Computed values

Calculations on a primary knock-on selenium atom in tungsten diselenide (2H, 3-fold W-coordinated PKA, 150 atoms, T = 0 K, r2SCAN+rVV10 lattice constants, PKA direction [-0.11 -0.89 1 -0.55] at 104° to a bond, impact parameter 1.2 Å on the Se atom 4.9 Å ahead) with r2SCAN molecular dynamics (remark: not checked against measurements; may be off, as a trajectory didn't conserve energy well; from the kinematics of one head-on collision with a free atom) yield a minimum Xe ion energy to give the threshold recoil (for any lasting damage) of 12.2 eV and a minimum electron energy to give the threshold recoil (for any lasting damage) of 314 keV.